Relaxed structures from a DFT study of a vacancy of N in free-standing monolayer ZrNCl (β)

They can include metastable forms and reference structures, such as a clean host or a free molecule. Learned potentials proposed many of the starting structures, and made any amorphous part.

A slab (Cl54N53Zr54, charge -1), relaxed in HSE06:
161
Lattice="16.2183 9.3637 0 -16.2183 9.3637 0 0 0 22" pbc="T T F"
Cl -3.588 2.083 7.908
Cl -0.007 2.091 7.874
Cl 3.612 2.091 7.874
Cl 1.803 5.148 7.927
Cl -9.017 5.212 7.901
Cl -5.401 5.202 7.906
Cl -1.79 5.192 7.914
Cl 5.395 5.192 7.914
Cl 9.006 5.202 7.906
Cl -10.853 8.35 7.927
Cl -7.217 8.327 7.906
Cl -3.602 8.321 7.901
Cl 0.005 8.311 7.907
Cl 3.6 8.311 7.907
Cl 7.207 8.321 7.901
Cl 10.822 8.327 7.906
Cl 14.458 8.35 7.927
Cl -9.026 11.447 7.908
Cl -5.41 11.447 7.906
Cl -1.8 11.447 7.906
Cl 1.803 11.445 7.9
Cl 5.404 11.447 7.906
Cl 9.014 11.447 7.906
Cl -3.597 14.575 7.901
Cl 0.006 14.579 7.911
Cl 3.599 14.579 7.911
Cl 1.802 17.674 7.867
Zr -14.416 10.391 9.587
Zr -1.803 1.048 9.734
Zr -7.212 4.166 9.72
Zr -3.604 4.159 9.721
Zr 0.009 4.157 9.736
Zr 3.595 4.157 9.736
Zr -12.625 7.29 9.73
Zr -9.009 7.278 9.723
Zr -5.4 7.287 9.72
Zr -1.805 7.285 9.721
Zr 1.802 7.278 9.725
Zr 5.41 7.285 9.721
Zr 9.005 7.287 9.72
Zr -10.81 10.412 9.734
Zr -7.214 10.409 9.721
Zr -3.604 10.401 9.719
Zr 0.005 10.408 9.72
Zr 3.6 10.408 9.72
Zr 7.209 10.401 9.719
Zr 10.819 10.409 9.721
Zr -9.01 13.522 9.721
Zr -5.401 13.53 9.72
Zr -1.805 13.531 9.72
Zr 1.802 13.517 9.719
Zr 5.41 13.531 9.72
Zr -3.605 16.641 9.723
Zr 0.011 16.654 9.73
N 0.053 0.054 10.196
N 1.803 3.011 10.211
N -5.411 3.13 10.156
N -1.777 3.127 10.164
N 5.382 3.127 10.164
N -7.197 6.25 10.155
N -3.601 6.23 10.157
N -0.007 6.239 10.16
N 3.612 6.239 10.16
N 7.206 6.23 10.157
N 10.802 6.25 10.155
N -10.83 6.258 10.155
N -12.667 9.418 10.196
N -9.016 9.354 10.156
N -5.416 9.37 10.155
N -1.792 9.369 10.155
N 1.803 9.352 10.156
N 5.397 9.369 10.155
N 9.021 9.37 10.155
N 12.621 9.354 10.156
N -7.203 12.494 10.156
N -3.602 12.477 10.154
N -0.008 12.492 10.154
N 3.613 12.493 10.154
N 7.207 12.477 10.154
N -1.784 15.621 10.154
N 1.803 15.602 10.159
N -7.195 4.156 11.869
N -3.593 4.169 11.87
N 0.009 4.165 11.878
N 3.596 4.165 11.878
N 7.198 4.169 11.87
N -12.594 7.287 11.87
N -9.007 7.293 11.87
N -5.411 7.277 11.869
N -1.791 7.28 11.871
N 1.802 7.296 11.872
N 5.396 7.28 11.871
N 9.016 7.277 11.869
N 12.612 7.292 11.87
N -10.818 10.387 11.874
N -7.198 10.4 11.871
N -3.603 10.416 11.868
N -0.008 10.403 11.869
N 3.613 10.403 11.869
N 7.208 10.416 11.868
N 10.802 10.4 11.87
N 14.423 10.387 11.874
N -5.418 13.52 11.869
N -1.792 13.523 11.87
N 1.802 13.547 11.868
N 5.397 13.523 11.87
N -0.02 16.65 11.87
Zr -5.4 3.119 12.303
Zr -1.807 3.119 12.302
Zr 1.802 3.167 12.309
Zr -10.796 6.236 12.305
Zr -7.207 6.239 12.304
Zr -3.602 6.249 12.304
Zr 7.207 6.249 12.304
Zr 0.004 6.255 12.31
Zr 3.601 6.255 12.31
Zr -12.589 9.339 12.294
Zr -8.999 9.365 12.306
Zr -5.398 9.362 12.304
Zr -1.806 9.366 12.304
Zr 1.802 9.377 12.305
Zr 5.411 9.367 12.304
Zr 9.003 9.362 12.303
Zr 12.604 9.365 12.306
Zr -10.806 12.483 12.302
Zr -7.214 12.482 12.303
Zr -3.606 12.492 12.303
Zr 0.005 12.486 12.302
Zr 3.6 12.486 12.302
Zr 7.211 12.492 12.303
Zr -5.406 15.602 12.303
Zr -1.817 15.6 12.305
Zr 1.802 15.613 12.297
Zr -0.024 18.703 12.294
Cl 0.11 2.017 14.042
Cl 3.494 2.017 14.042
Cl -3.578 2.079 14.126
Cl -9.008 5.203 14.125
Cl -5.397 5.199 14.118
Cl -1.784 5.183 14.121
Cl 1.802 5.204 14.133
Cl 5.389 5.183 14.121
Cl 9.002 5.199 14.118
Cl -10.814 8.324 14.124
Cl -7.206 8.323 14.12
Cl -3.6 8.322 14.125
Cl 0.001 8.327 14.122
Cl 3.603 8.327 14.122
Cl 7.205 8.322 14.125
Cl 10.811 8.323 14.12
Cl 14.419 8.325 14.124
Cl -14.416 8.443 14.055
Cl -9.036 11.443 14.126
Cl -5.409 11.445 14.119
Cl 9.014 11.445 14.119
Cl -1.8 11.451 14.118
Cl 1.802 11.455 14.123
Cl 5.405 11.451 14.118
Cl -3.606 14.567 14.125
Cl 0.01 14.592 14.118
Cl 3.595 14.592 14.117
